PtB, slab cut parallel to the (100) plane, ≈8 Å thick, Pt → Co substitution at the outermost Pt sites by GGA-PBEsol → mean distance to the nearest neighbour 1.874 Å, height between the outermost atoms 5.346 Å, distance from a replaced site to the nearest atom of the rest of the film 1.948 Å
W3Ag2 (C2/m), (001) surface, 7.9 Å film by GGA-PBEsol → mean distance to the nearest neighbour 2.580 Å, distance between the film's outermost nuclei 7.229 Å, shortest distance between two atoms 2.448 Å
Ba2Ir3O8 (No. 12), (110) face, 11.1 Å thick film by r²SCAN → mean distance to the nearest neighbour 2.053 Å, distance between the film's outermost nuclei 9.960 Å, shortest distance between two atoms 1.802 Å
Zr2TiCu (No. 123), (110) face, 8.7 Å thick film by r²SCAN → mean distance to the nearest neighbour 2.722 Å, distance between the film's outermost nuclei 6.691 Å, shortest distance between two atoms 2.676 Å
In2SbTe (No. 123), (110) face, 6.1 Å thick film by r²SCAN → mean distance to the nearest neighbour 2.946 Å, distance between the film's outermost nuclei 3.488 Å, shortest distance between two atoms 2.895 Å
CuGe2As3 (No. 9), (010) face, 11.9 Å thick film by r²SCAN → mean distance to the nearest neighbour 2.361 Å, distance between the film's outermost nuclei 10.21 Å, shortest distance between two atoms 2.317 Å
MgLa3Y2 (P4/mmm), (110) surface, 10.3 Å film by GGA-PBEsol → mean distance to the nearest neighbour 3.399 Å, distance between the film's outermost nuclei 7.533 Å, shortest distance between two atoms 3.338 Å
LaYBi (No. 129), (100) face, 9.2 Å thick film by r²SCAN → mean distance to the nearest neighbour 3.286 Å, distance between the film's outermost nuclei 7.316 Å, shortest distance between two atoms 3.234 Å
Au4CuGa (No. 65), (010) face, 16.3 Å thick film by r²SCAN → mean distance to the nearest neighbour 2.677 Å, distance between the film's outermost nuclei 14.23 Å, shortest distance between two atoms 2.643 Å
Ti2IrRh (No. 63), (001) face, 4.3 Å thick film by r²SCAN → mean distance to the nearest neighbour 2.454 Å, distance between the film's outermost nuclei 2.215 Å, shortest distance between two atoms 2.433 Å
Zn2SnO4 (No. 65), (110) face, 14.4 Å thick film by HSE → mean distance to the nearest neighbour 1.947 Å, distance between the film's outermost nuclei 12.21 Å, shortest distance between two atoms 1.890 Å
SrCuGe (No. 198), (001) face, 9.7 Å thick film by GGA-PBEsol → mean distance to the nearest neighbour 2.568 Å, distance between the film's outermost nuclei 8.189 Å, shortest distance between two atoms 2.273 Å